First-principles data

Crystal & Space group & Case & Method & Remark & Quadrupole coupling constant CQ(²⁷Al) [MHz] & Voronoi spin population of the atom [electrons] \\
\hline
wurtzite AlN & P63mc & vanadium (V, which isn't a vacancy) on Al's site, charge +1, spin 1/2, about Cs symmetry, nucleus: Al with 4 N at 1.88 to 1.92 Å, 3.12 Å from the atom with the most spin & PBEsol on HSE06 geometries & not a gapped ground state in this method; sensitive to the k-mesh & 3.83 & 0.004 \\